DFT results

HSE gives the (V_Si + Al_Si) complex in Si (charge -1, spin 1, about D3d symmetry, nucleus: Si with 4 Si at 2.36 to 2.39 Å, 4.0 Å from the atom with the most spin, mean of 6 alike) (remark: the ground state is unsure) a spin density integrated over the atom's Voronoi cell of 0.012 electrons, a s-projected spin magnetization within the atom's PAW sphere of 0.001 electrons and a p-orbital spin population in the atom's PAW sphere of 0.005 electrons.